r2SCAN ΔSCF on r2SCAN+rVV10 geometries gives a C atom (bonded to H, O and C, and to Ti of the surface) of intact adsorbed MeCHO on clean TiN(100) slab (coverage 0.86 per nm²) (remark: not checked against measurements) a core-level C 1s binding-energy shift (relative to C bonded to H, O and C in gaseous MeCHO, after adding the adsorbate-free surface's work function) of -6.81 eV, an initial-state part of the C 1s shift (relative to C bonded to H, O and C in gaseous MeCHO, after adding the adsorbate-free surface's work function) of -2.96 eV and a final-state (screening) part of the C 1s shift (relative to C bonded to H, O and C in gaseous MeCHO, after adding the adsorbate-free surface's work function) of -3.85 eV. HSE06 ΔSCF on r2SCAN+rVV10 geometries predicts that a C atom (in CH2O2; bonded to H and 2 O, and to C of the surface) of reacted HCOOH (turned into C2H5O2 (with CH3 from the slab, on Si)) on trimethylsilylated α-cristobalite SiO₂(101) (2.4 OSiMe3/nm², 2.4 OH/nm²) (coverage 0.61 per nm²) (remark: not checked against measurements; one of several forms of this termination; other products may be lower) has a shift in carbon 1s binding energy from that of carbon bonded to H and 2 O in HCOOH vapour of -2.93 eV. HSE06 ΔSCF on r2SCAN+rVV10 geometries gives a C atom (bonded to 3 H and Al; one of 2 alike) of intact adsorbed AlMe3 on amorphous Al2O3 with 7.2 F per nm² (coverage 0.90 per nm²) (remark: not checked against measurements; one small patch, and a learned potential made the glass; the surface is metastable, as it has a lower form; partly dissociated, with a bond stretched by over 18%; at best metastable, as a reacted form is lower; a bond of the surface opens) a C 1s BE shift from the vapor-phase AlMe3 value for C with bonds to 3 H and Al of 0.35 eV. r2SCAN ΔSCF predicts that the chlorine–hydrogen complex (Cl_C–Hᵢ) in 4H-carborundum (P6₃mc) (4H polytype, charge +2, on the C site with 4 Si at 1.89 Å, atom: C with 4 Si at 1.83 to 1.90 Å, 3.2 Å from the defect) (remark: such values missed their lab check) has a ΔEB(C 1s) relative to the same site in the perfect lattice of 1.01 eV, a C 1s BE shift referenced to the mean over C sites in the pristine host of 0.99 eV, a C 1s BE shift due to initial-state effects, relative to the same lattice site in the pristine bulk of 1.02 eV and a screening contribution to the C 1s binding-energy shift with respect to the corresponding site in the pristine crystal of -0.01 eV. r2SCAN ΔSCF on r2SCAN+rVV10 geometries predicts that a C atom (bonded to 2 H, C and Al; C-C 1.54 Å, C-Al 2.00 Å) of intact adsorbed AlEt3 on pristine monoclinic HfO₂(-111) (coverage 0.76 per nm²) (remark: not checked against measurements) has a C 1s core-level shift vs. C bonded to 2 H, C and Al in gas-phase Al(C2H5)3 of -0.77 eV, an initial-state part of the C 1s shift (relative to C bonded to 2 H, C and Al in gaseous AlEt3) of 0.40 eV and a final-state (screening) part of the C 1s shift (relative to C bonded to 2 H, C and Al in gaseous AlEt3) of -1.17 eV. RPBE ΔSCF on r2SCAN+rVV10 geometries gives a C atom (in C9H24NO3Si, which has no bond to the surface; bonded to 3 H and C; one of 3 alike) of reacted (3-aminopropyl)triethoxysilane (turned into C9H24NO3Si (with H from the slab, with no bond to the surface)) on H_fcc/Ru(0001) at θ_H = 1 (coverage 0.63 per nm²) (remark: not checked against measurements; other products may be lower; the hole is probably overscreened in this small cell) a core-level C 1s binding-energy shift (relative to C bonded to 3 H and C in gaseous APTES, after adding the adsorbate-free surface's work function) of 0.05 eV. r2SCAN ΔSCF on r2SCAN+rVV10 geometries gives a C atom (bonded to H, C and N, and to O of the surface) of intact adsorbed pyrrole on Ir(111)-(2×2) with 0.25 ML of O in fcc sites (coverage 0.98 per nm²) (remark: not checked against measurements; a bond of the surface opens) a core-level C 1s binding-energy shift (relative to C bonded to H, N and C in gaseous pyrrole, after adding the adsorbate-free surface's work function) of 1.34 eV, an initial-state part of the C 1s shift (relative to C bonded to H, N and C in gaseous pyrrole, after adding the adsorbate-free surface's work function) of 3.58 eV and a final-state (screening) part of the C 1s shift (relative to C bonded to H, N and C in gaseous pyrrole, after adding the adsorbate-free surface's work function) of -2.24 eV. HSE06 ΔSCF on r2SCAN+rVV10 geometries gives a C atom (bonded to 3 H and B; one of 3 alike) of intact adsorbed BMe3 on β-Si₃N₄(0001) surface with 6.0 NH₂ and 6.0 NH groups per nm² (coverage 0.67 per nm²) (remark: not checked against measurements) a core-level C 1s binding-energy shift (relative to C bonded to 3 H and B in gaseous BMe3) of -2.87 eV.